SevenNet-0 (machine-learned potential) predicts that Fe4TeSeO12 (Cmmm, no. 65) has a polycrystalline shear modulus in the Voigt-Reuss-Hill approximation of 84.41 GPa, a Hill-averaged Young's modulus of 214.9 GPa, a highest phonon frequency at q = 0 for the cell used in the calculation of 736.8 1/cm, a mixing energy relative to Fe2TeO6 and Fe2SeO6 in the P42/mnm structure of -0.395 meV per atom, a VRH Poisson's ratio of 0.273 and a longitudinal acoustic velocity (polycrystalline average) of 7.118 km s⁻¹.

SevenNet-l3i5+D3(BJ) (machine-learned potential) gives Ge2SnSiO8 (Immm, no. 71) a polycrystalline shear modulus in the Voigt-Reuss-Hill approximation of 111.7 GPa, a Hill-averaged Young's modulus of 284.5 GPa, a highest phonon frequency at q = 0 for the cell used in the calculation of 861.5 1/cm and a mixing energy relative to GeSiO4 and GeSnO4 in the Cmmm structure of 48.37 meV per atom.

RPBE predicts that Be3ZnSTeSe2 (Cm, no. 8) (remark: doubtful) has a polycrystalline shear modulus in the Voigt-Reuss-Hill approximation of 41.21 GPa, a Hill-averaged Young's modulus of 108.8 GPa and a highest phonon frequency at q = 0 for the cell used in the calculation of 753.2 1/cm.

GGA-PBE predicts that vacancy-ordered double perovskite Cs2SnCl6 (Fm-3m, no. 225) has a polycrystalline shear modulus in the Voigt-Reuss-Hill approximation of 4.34 GPa, a Hill-averaged Young's modulus of 11.10 GPa, a C11 of 13.03 GPa, a C12 of 6.08 GPa, a C44 of 5.03 GPa and a VRH Poisson's ratio of 0.280.

GGA-PBEsol predicts that RuNiSi2 (P21, no. 4) (remark: doubtful) has a polycrystalline shear modulus in the Voigt-Reuss-Hill approximation of 106.1 GPa, a Hill-averaged Young's modulus of 276.3 GPa and a VRH Poisson's ratio of 0.302.

PET-OMAD-S (machine-learned potential) gives HfZrN2 (P-6m2, no. 187) a polycrystalline shear modulus in the Voigt-Reuss-Hill approximation of 149.3 GPa, a Hill-averaged Young's modulus of 369.8 GPa, a C11 of 444.8 GPa, a C12 of 148.9 GPa, a C13 of 119.5 GPa and a C33 of 458.1 GPa.

EAM (force field) predicts that Pt4Pd (C2/m, no. 12) has a polycrystalline shear modulus in the Voigt-Reuss-Hill approximation of 64.03 GPa and a Hill-averaged Young's modulus of 178.6 GPa.

MACE-MPA-0 (machine-learned potential) gives Fe6ZnHgC2 (Fm-3m, no. 225) a polycrystalline shear modulus in the Voigt-Reuss-Hill approximation of 104.8 GPa, a Hill-averaged Young's modulus of 271.8 GPa, a highest phonon frequency at q = 0 for the cell used in the calculation of 595.3 1/cm and a mixing energy relative to Fe3ZnC and Fe3HgC in the Pm-3m structure of 10.32 meV per atom.